formula  case  functional  remark  WF [eV]
Au8AgZn6  slab cut parallel to the (0001) plane, ~11 Å thick, indexed on the ordered crystal's axes, outermost Au replaced by Pd  HISS  doubtful: the k-mesh, or the interpolation on it, may be too coarse  4.7